Computed values

formula & space group & case & theory & remark & result \\
\hline
non-polar orthorhombic (Pbcn) HfO2 with Mg on 3.12% of the cation sites and compensating vacancies on 1.56% of the O sites & - & clamped to the polar phase's (001) plane at -3% biaxial strain, in its own lowest orientation, one quasi-random Hf31MgO63 cell & r2SCAN+rVV10 & - & Mg effective coordination number 4.9; average bond length l$_{av}$ of Mg 2.013 angstrom; Hf effective coordination number 5.7; average bond length l$_{av}$ of Hf 2.064 angstrom; O effective coordination number 2.9; average bond length l$_{av}$ of O 2.063 angstrom \\
Rh(211) with adsorbed CH$_3$CH$_2$CHCH$_2$ & - & - & detailed balance with unit sticking on RPBE//rev-vdW-DF2 & the same calculation in rev-vdW-DF2 missed its lab check on binding energies & common logarithm of the desorption rate coefficient k$_{des}$ in s⁻¹ at 200 °C 10.4; common logarithm of the desorption rate coefficient k$_{des}$ in s⁻¹ at 300 °C 11.7; common logarithm of the desorption rate coefficient k$_{des}$ in s⁻¹ at 400 °C 12.5 \\
pseudomorphic Pt on clean TaC(100) & - & - & r2SCAN+rVV10 & this method missed its lab check on wetting & energy per atom to add ML 1, referenced to strain-free bulk metal (negative if wetting) 0.58 eV; ΔE per atom for adding monolayer 2 from unstrained bulk metal 0.11 eV; ΔE per atom for adding monolayer 3 from unstrained bulk metal 0.17 eV; Δγ for the first monolayer, bulk-metal reference 0.94 J/m²; average energy per atom to desorb the whole first monolayer as free atoms 5.53 eV \\
amorphous In-Ga-Zn oxide (In:Ga:Zn = 1:1:4) & - & Zn atom (bonded to 4 O; 2.50 Å from the defect) at interstitial H (charge -1; as a hydroxyl; nearest metals Zn at 2.5 Å, Zn at 2.5 Å, Zn at 2.5 Å, Zn at 2.6 Å and Zn at 3.1 Å) & r2SCAN & such values missed their lab check; a learned potential made the glass; metals trap two of the electrons, and in HSE06 such forms are almost never as stable as charge +1 & ⁶⁷Zn C_Q -16.1 MHz; asymmetry η$_Q$ of the quadrupole coupling tensor 0.69 \\
amorphous In-Ga-Zn oxide (In:Ga:Zn = 3:2:1) & - & O atom (bonded to 1 In, 2 Ga and 1 Zn; 3.70 Å from the defect) at an O vacancy holding one H (charge -1; as H on metal; the missing O was bonded to 2 In and 1 Zn; nearest metals In at 2.0 Å, Zn at 2.3 Å, In at 2.5 Å, Ga at 2.8 Å and Ga at 3.4 Å) & r2SCAN & such values missed their lab check; a learned potential made the glass; it may ionize in a larger cell; metals trap two of the electrons, and in HSE06 such forms are almost never as stable as charge +1 & nuclear quadrupole coupling constant C_Q of ¹⁷O 3.34 MHz; asymmetry η$_Q$ of the quadrupole coupling tensor 0.69 \\
gaseous SnMe2(NH2) & - & name: amidodimethyltin & CCSD(T)//ωB97X-D3(BJ) & not checked against measurements & VIE 7.02 eV; AIE 6.20 eV; vertical electron affinity (VEA) 1.04 eV; adiabatic electron affinity E$_{ea}$ 1.70 eV; vertical detachment energy of the anion 2.27 eV \\
freestanding (101)-oriented ZrO$_2$ thin film 8 cation layers thick, cut from the ferroelectric orthorhombic Pca2_1 phase & - & polar along c, each face with 3 NH in place of 3 O per 37 Å² surface cell, polarity labels refer to the as-cut slab & r2SCAN+rVV10 & not checked against measurements; the film left that phase as it relaxed, and what it became depends on the search & interlayer relaxation between cation layers 7 and 8 relative to the bulk (numbered from the positive polar surface) -16.6 % \\
the reaction H2* → 2 H* on Ir(111) precovered with 6.8 I per nm² & - & 1.03 nm² cell & RPBE//rev-vdW-DF2 & not checked against measurements; an adsorbed state may be short-lived & ΔE$_r$ (each adsorbed species calculated separately) 0.28 eV \\
oxidation by aqueous H$_2$O$_2$ of the Si–Si bond in silicon modeled as a Si(SiH$_3$)(OH)F–SiH$_3$ cluster & - & 3 additional explicit water molecules, 1 M etchant, stepwise oxidation & r2SCAN-D4/SMD//B3LYP-D4 & this method missed its lab check; the change with temperature is unreliable & base-10 logarithm of the per-bond Eyring rate in s⁻¹ at 80 °C and an etchant concentration of 1 mol L⁻¹ 5.5 \\
amorphous In-Ga-Zn oxide (In:Ga:Zn = 2:3:1) & - & O atom (bonded to 1 In, 1 Ga and 1 Zn; 3.46 Å from the defect) at interstitial H (charge -1; as a hydroxyl; nearest metals Zn at 2.5 Å, Ga at 2.6 Å, In at 2.8 Å, In at 2.9 Å and In at 3.0 Å) & HSE06 on r2SCAN geometries & such values missed their lab check; a learned potential made the glass; metals trap two of the electrons, and in HSE06 such forms are almost never as stable as charge +1; includes a lasting rearrangement of the glass & nuclear quadrupole coupling constant C_Q of ¹⁷O 5.94 MHz \\
Pt(111) slab, initially bare, with I surface coverage of 5.0 atoms per square nanometre & - & removal of one surface atom as Pt(g), in-plane supercell area: 0.80 nm2 & r2SCAN+rVV10 & not checked against measurements; an upper bound & removal energy at the easiest site found, with any ligands taken from the surface 6.55 eV \\
reaction dmbd* → CH3C(CH)C(CH2)CH3* + H* on Ru(0001) & - & dmbd: 2,3-dimethylbutadiene & rev-vdW-DF2 & - & d(C–H) at the transition state for the bond being cleaved 1.56 angstrom; absolute value of the transition-state imaginary frequency, frozen slab 814 cm-1; q$_{ads}$(TS), net Bader charge -0.61 e; zero-point energy correction to the forward activation energy -0.13 eV \\
amorphous In-Ga-Zn oxide (In:Ga:Zn = 10:1:1) & - & O atom (bonded to 3 In and 1 Ga at 1.87 to 2.43 Å), defect-free, quenched sample 2 & HSE06 on r2SCAN geometries & such values missed their lab check; a learned potential made the glass & nuclear quadrupole coupling constant C_Q of ¹⁷O 4.31 MHz \\
wurtzite GaN & P63mc & Fe on Ga's site next to a vacancy of Ga, charge -2, spin 3, about C1 symmetry, nucleus: Ga with 4 N at 1.86 to 1.98 Å, 3.13 Å from the atom with the most spin, mean of 2 alike & r2SCAN on HSE06 geometries & the isotropic part lacks core polarization; in a test radical the isotropic part was over 25% off the all-electron value & isotropic hf interaction constant a of ⁶⁹Ga 15.7 MHz; b(⁶⁹Ga) (axial hf term, A∥ = a + 2b) 1.53 MHz \\
gaseous Ru(N2) & - & name: (dinitrogen)ruthenium & PBE0-D3(BJ)//ωB97X-D3(BJ) & the singlet is spin-contaminated, so the true gap is probably about twice this & E(singlet) − E(triplet) 0.33 eV \\
zero-bias MIM junction of FE Hf$_{0.5}$Zr$_{0.5}$O$_2$(001) (Pca2_1) with W(110) on both sides & - & single-domain ordered-alloy slab with 10 cation planes, bcc tungsten strained to fit it, atomically abrupt interfaces, polarization measured from the cubic fluorite structure & PBEsol on r2SCAN+rVV10 geometries & not checked against measurements & out-of-plane electric field E$_{film}$ (negative if opposed to the polarization P) 1.5 MV/cm \\